Task: estimate the DFT-PBEsol result for tetragonal Hf$_{2}$Ti$_{2}$BiSb (No. 107).
Answer: min. optical phonon freq. at Γ (imag. as negative) 58.58 1/cm

Q: What does DFT-r2SCAN give for monoclinic Ba$_{4}$Au$_{2}$AsP (No. 10)?
A: The min. optical phonon freq. at Γ (imag. as negative) is 28.35 1/cm.

Task: estimate the MACE-MPA-0 (machine-learned potential) result for monoclinic Fe$_{5}$Ni$_{2}$ (No. 12).
Answer: min. optical phonon freq. at Γ (imag. as negative) 132.1 1/cm

Q: What does SevenNet-0 (machine-learned potential) give for trigonal CaBeNH (No. 156)?
A: The min. optical phonon freq. at Γ (imag. as negative) is 272.7 1/cm.

Q: What does rVV10 give for monoclinic C$_{14}$H$_{18}$Ag$_{2}$Cl$_{4}$N$_{2}$ (No. 12)?
A: The min. optical phonon freq. at Γ (imag. as negative) is -188.9 1/cm.

Task: estimate the EAM (force field) result for orthorhombic Co$_{4}$PtNiAl$_{2}$ (No. 65).
Answer: min. optical phonon freq. at Γ (imag. as negative) 80.03 1/cm

Task: estimate the rigid-ion Morse (force field) result for α-cristobalite silica.
Answer: min. optical phonon freq. at Γ (imag. as negative) 100.1 1/cm

Task: estimate the MACE-MPA-0 (machine-learned potential) result for monoclinic Sr$_{2}$SiH$_{8}$ (No. 12).
Answer: min. optical phonon freq. at Γ (imag. as negative) 95.67 1/cm

Task: estimate the MACE-MPA-0 (machine-learned potential) result for tetragonal Nb$_{5}$Mn$_{4}$Cu (No. 123).
Answer: min. optical phonon freq. at Γ (imag. as negative) 48.47 1/cm

Task: estimate the PET-OMAD-S (machine-learned potential) result for Al3B3P4As2 (P3m1).
Answer: min. optical phonon freq. at Γ (imag. as negative) 55.42 1/cm

Task: estimate the PET-OMat-S (machine-learned potential) result for hexagonal PtZn$_{2}$Ga (No. 194).
Answer: min. optical phonon freq. at Γ (imag. as negative) 43.68 1/cm

Task: estimate the DFT-PBEsol result for tetragonal Hf$_{2}$ReRh (No. 123).
Answer: min. optical phonon freq. at Γ (imag. as negative) 91.52 1/cm

Q: What does DFT-PBEsol give for tetragonal Cs$_{2}$InH$_{4}$F (No. 123)?
A: The min. optical phonon freq. at Γ (imag. as negative) is 42.19 1/cm, the energy at which optical absorption first reaches 10 per micrometre is 3.748 eV, the power reflection coefficient at 589 nm is 10.02 %, the RI at 589 nm is 1.926, the optical constant k at λ = 589 nm is 0.016 and the RI at 193 nm is 1.482.

Q: What does SevenNet-0 (machine-learned potential) give for YInTeSe (R3m)?
A: The min. optical phonon freq. at Γ (imag. as negative) is 37.43 1/cm.

Task: estimate the rev-vdW-DF2 result for rhombohedral AuInSe$_{2}$ (No. 166).
Answer: min. optical phonon freq. at Γ (imag. as negative) 41.05 1/cm

Task: estimate the DFT-PBEsol result for InGaAlSb3 (Cm) (+3% uniaxial strain along [001]).
Answer: min. optical phonon freq. at Γ (imag. as negative) 44.41 1/cm

Q: What does SevenNet-0 (machine-learned potential) give for tetragonal Ni$_{12}$SnSi$_{3}$ (No. 123)?
A: The min. optical phonon freq. at Γ (imag. as negative) is 60.20 1/cm.

Task: estimate the DFT-PBEsol result for trigonal BaTiSe$_{3}$ (barium titanium selenide) (No. 156) ([0001]–[11$\bar{2}$0] shear strain: +3%).
Answer: min. optical phonon freq. at Γ (imag. as negative) 77.12 1/cm

Q: What does DFT-PBEsol give for tetragonal MnFe$_{2}$Ni (No. 123) (remark: doubtful)?
A: The min. optical phonon freq. at Γ (imag. as negative) is 162.8 1/cm.

Q: What does MEAM (force field) give for tetragonal MnNi$_{3}$Co (No. 107)?
A: The min. optical phonon freq. at Γ (imag. as negative) is 165.1 1/cm.

Task: estimate the PET-OMAD-S (machine-learned potential) result for triclinic In$_{2}$AlGaS$_{4}$ (No. 1).
Answer: min. optical phonon freq. at Γ (imag. as negative) 17.04 1/cm

Q: What does MACE-MPA-0+D3(BJ) (machine-learned potential) give for trigonal AlInSi$_{2}$Te$_{6}$ (No. 149)?
A: The min. optical phonon freq. at Γ (imag. as negative) is 46.45 1/cm.

Task: estimate the DFT-r2SCAN result for tetragonal FeSnAl (No. 107).
Answer: min. optical phonon freq. at Γ (imag. as negative) 158.8 1/cm

Task: estimate the PET-OMat-S (machine-learned potential) result for tetragonal MnFeAu$_{4}$Zn$_{2}$ (No. 123).
Answer: min. optical phonon freq. at Γ (imag. as negative) 20.35 1/cm

Q: What does DFT-PBEsol give for hexagonal Zr$_{6}$WSb$_{2}$ (No. 189)?
A: The min. optical phonon freq. at Γ (imag. as negative) is 79.58 1/cm.

Task: estimate the MACE-MPA-0 (machine-learned potential) result for CdH12TeO9 (R3).
Answer: min. optical phonon freq. at Γ (imag. as negative) 69.39 1/cm

Task: estimate the SevenNet-0 (machine-learned potential) result for triclinic SrCaCd$_{4}$Al$_{4}$N$_{8}$ (No. 1).
Answer: min. optical phonon freq. at Γ (imag. as negative) 54.88 1/cm

Task: estimate the PET-OMAD-S (machine-learned potential) result for trigonal Ti$_{3}$ZrIn$_{2}$C$_{2}$ (No. 164).
Answer: min. optical phonon freq. at Γ (imag. as negative) 36.74 1/cm

Task: estimate the PET-MAD-S 1.6 (machine-learned potential) result for Cu6Pb (R-3m).
Answer: min. optical phonon freq. at Γ (imag. as negative) 46.79 1/cm

Task: estimate the DFT-r2SCAN result for trigonal Cd$_{2}$Hg$_{2}$SSe$_{3}$ (No. 156).
Answer: min. optical phonon freq. at Γ (imag. as negative) 15.20 1/cm

Q: What does PET-OMat-S (machine-learned potential) give for monoclinic Pd$_{3}$AuZn (No. 15)?
A: The min. optical phonon freq. at Γ (imag. as negative) is 37.71 1/cm.

Task: estimate the SevenNet-l3i5+D3(BJ) (machine-learned potential) result for triclinic Ge$_{2}$H$_{7}$N$_{3}$O$_{2}$ (No. 2).
Answer: min. optical phonon freq. at Γ (imag. as negative) 41.80 1/cm